First-principles data

[r²SCAN+rVV10 with HSE06 band edges] orthorhombic ordered CdTe₀.₂₅Se₀.₇₅ (Pmm2, #25), interstitial tellurium (Teᵢ) (remark: further charges may be stable): zero phonon line (electron capture at charge +2) = 0.70 eV, relaxation energy (electron capture at charge +2) = 0.72 eV, mean phonon energy (electron capture at charge +2) = 11 meV, lower bound on the Huang Rhys factor (electron capture at charge +2) = 67.7, classical barrier to nonradiative capture (electron capture at charge +2) = 0.00 eV
[r²SCAN+rVV10 with HSE06 band edges] CuAu-ordered In₀.₅Al₀.₅As (P4̄m2, #115), silicon replacing aluminum (SiAl), in the growth limit that most favours this defect: formation energy with Fermi level at valence band top (charge +1) = -0.36 eV, formation energy with Fermi level at valence band top (charge 0) = 1.16 eV, formation energy with Fermi level at valence band top (charge -1) = 3.14 eV
[r²SCAN+rVV10] tetragonal BaMg₂Sb₂ (I4/mmm, #139), (101) surface plane, top layer Sb, then Mg: outer atoms move out from slab middle (Sb) = 0.01 Å
[r²SCAN with HSE06 band edges] rhombohedral boron subarsenide (B₆As) (R3̄m, #166), arsenic vacancy (VAs), in the growth limit that most favours this defect: formation energy with Fermi level at valence band top (charge +2) = 3.04 eV, formation energy with Fermi level at valence band top (charge +1) = 2.89 eV, formation energy with Fermi level at valence band top (charge 0) = 4.50 eV, formation energy with Fermi level at valence band top (charge -1) = 7.17 eV, formation energy with Fermi level at valence band top (charge -2) = 10.13 eV
[r²SCAN with HSE06 band edges] double perovskite La₂MgPtO₆, calcium replacing lanthanum (CaLa) (remark: further charges may be stable): transition level above valence band (0/-1) = 0.59 eV, transition level below conduction band (0/-1) = 3.31 eV
[r²SCAN with HSE06 band edges] tetragonal LiBeP (P4/nmm, #129), interstitial phosphorus (Pᵢ): zero phonon line (hole capture at charge 0) = 0.91 eV, relaxation energy (hole capture at charge 0) = 1.11 eV
[r²SCAN with HSE06 band edges] La3MgAlS7 (P63), V on Mg's site, in the growth that favours it most (remark: further charges may be stable): formation energy with Fermi level in mid gap = 0.11 eV
[r²SCAN+rVV10 with HSE06 band edges] triclinic ordered GeSe₀.₂₅S₀.₇₅ (P1̄, #2), gallium replacing germanium (GaGe), Wyckoff position 2i (0.38, 0.25, 0.88): unpaired electrons (charge 0) = 1, unpaired electrons (charge -1) = 0.00